| Compound | Space group | Theory | Magnetic moment [Bohr magnetons per atom] |
|---|---|---|---|
| LaVN3 | P1 | r2SCAN meta-GGA | 0.00 |
| MoO3·H2O | P1 | r2SCAN+D4 | 0.00 |